Compound  System  Method  Remark  Result
α-cristobalite SiO2(101) with 4.9 single silanols per nm²  band of the O-H stretch of weakly hydrogen-bonded OH bonded to Si (the higher in wavenumber of 2 such; 2 modes per cell) at the reacting site before the step O-SiMe3* + SiCl4 → O-SiCl3* + SiMe3Cl (earlier: SiMe3(NMe2) binds at O-H and loses NMe2 as HNMe2), 1.6 nm² cell  r2SCAN+rVV10  such values missed their lab check in r2SCAN+rVV10  intensity-weighted average harmonic wavenumber 3751 1/cm; harmonic vibrational frequency upon H-to-D isotopic substitution 2732 1/cm
Ru(0001), with a quarter layer of O in hcp hollows (2×2)  band of the Hf-O stretch of O bonded to Hf and two Ru (one mode per cell) at the reacting site after the step HfCl4 → HfCl3* + Cl*, supercell cross-section 1.0 nm²  r2SCAN+rVV10  such values missed their lab check in r2SCAN+rVV10; the product may have lower forms  harmonic frequency 590 1/cm